gaseous RhH(C2H4)(GeH3)(acac) (acac: acetylacetonate) was studied in ωB97X-D3(BJ), where its μ equals 2.21 D. gaseous RuH(OC6H5)(dmbd)(CO)2 (dmbd: 2,3-dimethylbutadiene) was studied in ωB97X-D3(BJ), where its μ equals 5.67 D. gaseous Sc(OOH)Br2 was studied in ωB97X-D3(BJ), where its μ equals 2.72 D. Within ωB97X-D3(BJ), gaseous Ru(cyclo[C(CHCH3)CHCHCHCH])(cyclo[CHCHCHCHN]) is found to have a μ of 1.70 D.